Computed values

crystal  space group  system  functional  remark  result
OH-terminated α-cristobalite SiO2(101) bearing 4.9 single Si–OH groups per square nanometer  -  N atom (in C4H11N2, which has no bond to the surface; bonded to H and 2 C; donating an H bond to O; N-C 1.32 to 1.45 Å) of reacted N,N'-dimethylacetamidine (turned into C4H11N2 (with H from the slab, with no bond to the surface)), coverage 0.61 per nm²  r2SCAN on r2SCAN+rVV10 geometries  other products may be lower  Bader charge of N (ground state) -1.35 e; Bader charge of N (with the core hole, counting its charge) -1.27 e; adsorbate's gain of Bader electrons with the core hole (which overstates the charge transfer) 0.10
β-silicon nitride  P63/m  Hf at the Si position (Hf(Si)), charge 0, atom: N with 2 Si at 1.69 Å and 1 Hf at 1.99 Å, 2.0 Å from the defect  DFT (r2SCAN)  -  Bader charge of N (ground state) -2.12 e; change in the Bader charge of N (from the perfect crystal) 0.19 e